CoI3 in #12, neutral H in an interstitial position (H(i)), 32-atom cell, I-rich
functional: r2SCAN
remark: doubtful: it includes the strain energy of another functional's geometry
ΔEf: 0.90 eV

(100)-oriented PtGeS surface in #29, 11.7 Å film
functional: PBEsol
γ_surf: 1.31 J/m²

Ba2IrO4 in I4/mmm, (100) surface, 6.0 Å film
functional: r2SCAN
WF: 3.18 eV

Mo3ReS6Te2 in P1, As substituting for S (site 6 of 6), 1 in 12
functional: r²SCAN+D3(BJ)
electronic density of states near the Fermi level (within about 0.4 eV): 0.221 states/eV per atom

Sc2C in #164, Ge-on-C substitution (Ge(C)), 25% Ge
functional: r2SCAN
a: 3.481 Å
lattice parameter c: 5.708 Å
mean distance between the dopant and its 6 nearest neighbours: 2.572 Å
per-atom volume change ΔV/V0: 10.67 %

Co2AgAl4 in R-3m, neutral Ag vacancy, 28-atom cell, from the pure elements
functional: PET-OMat-S (machine-learned potential)
ΔEf: 0.60 eV

(11-20)-oriented CoCu2Al3 surface in #156, 8.2 Å film
functional: r2SCAN
electronic density of states near the Fermi level (within about 0.2 eV): 0.460 states/eV per atom
spin polarisation near the Fermi level: -12.57 %
maximum site-projected spin moment: 1.618 μ_B

Nb2Mo3Si10 in Fmmm, (001) surface, 11.4 Å film
functional: r²SCAN+SOC
γ_surf: 2.03 J/m²

TiTa5Al2C4 in #156, Si-on-Al substitution (Si(Al)) (next to 6 Al and 6 Ta), 1 in 8
functional: r²SCAN+rVV10
electronic density of states near the Fermi level (within about 0.4 eV): 0.266 states/eV per atom

CoCu3Sn6 in P21/c, (001) surface, 13.7 Å film
functional: r2SCAN
γ_surf: 0.77 J/m²

ScIn2AlN4 in R3m, (11-20) surface, 7.9 Å film
functional: HSE06
remark: doubtful: the k-mesh, or the interpolation on it, may be too coarse
ionization potential (IP): 4.66 eV

Be2Hf in P6/mmm
functional: r2SCAN
a: 3.780 Å
lattice parameter c: 3.163 Å
measured: a = 3.787, c = 3.159 Å (AlB2 type)

SnSiTe3 in #162, two-dimensional structure, 1 layer
functional: HSE06
remark: doubtful
calculated smallest direct gap: 0.407 eV

Hf2TiTe6, neutral Ti-on-Te antisite (next to 3 Hf) in a sheet, 27-atom cell
functional: r2SCAN
remark: doubtful
WF: 4.71 eV

Li8N2Te in #109, P-on-N substitution (P(N)), 1 in 8
functional: r2SCAN
substitutional energy: -0.41 eV

(110)-oriented Ru2PtNiAl4 surface in #123, 8.5 Å film
functional: HSE12
calculated electronic band gap: 0.00 eV